Task: estimate the rev-vdW-DF2 result for Se3S5 (P1, triclinic).
Answer: formation energy 0.0 eV/atom

Q: What does DFT-HSE06 give for ordered Mg0.5Zn0.125Cd0.375Te (C2, monoclinic)?
A: The formation energy is -0.8 eV/atom.

Q: What does DFT-r2SCAN give for Pb4SnSSe4 (C2/m)?
A: The formation energy is -0.6 eV/atom.

Q: What does PET-OMat-S (machine-learned potential) give for ordered Sn0.5Ge0.5S1.5Se0.25Te0.25 (Cm, monoclinic)?
A: The formation energy is -0.2 eV/atom.

Task: estimate the r²SCAN+D3(BJ) result for ordered Al0.25In0.5Ga0.25Se0.5S0.5 (Cm, monoclinic).
Answer: formation energy -0.7 eV/atom

Q: What does DFT-PBEsol give for Ca3FeO4 (Pm-3m, cubic)?
A: The formation energy is -2.4 eV/atom.

Task: estimate the DFT-PBEsol result for Sr2ZnPBi (Cmc21, orthorhombic).
Answer: formation energy -0.8 eV/atom

Q: What does DFT-PBEsol give for Mn3Fe (P63/mmc, hexagonal)?
A: The formation energy is -0.1 eV/atom.